The recoil ejection of CuCl from the surface of Cl-modified Cu(110) (1.4 Cl nm⁻² added to the bare surface) (kick along the outward normal to the group CuCl as a whole with ligands that it shared with its neighbours, which has 7 Cu-Cu and 1 Cl-Cu bonds to the surface and whose Cu lies 1.83 Å below the highest atom, 0.72 nm² cell at 0 K) was studied in DFT (r2SCAN), where its mean length of its Cu-Cu bonds to the surface (before the kick) equals 2.53 Å, its length of its Cl-Cu bond to the surface (before the kick) equals 2.24 Å, its Cu-Cl bond length within the group (before the kick) equals 2.24 Å, its total Bader charge of the group (before the kick) equals -0.36 e, its Bader charge of the kicked Cu (before the kick) equals 0.20 e and its mean Bader charge of the Cu bonded to it (before the kick) equals 0.03 e.